First-principles data

Calculations on orthorhombic Sc$_4$ZrNi$_2$Bi (Fmmm) with mBEEF yield a DOS near E$_F$ (about ±0.4 eV) of 0.993 states/eV per atom.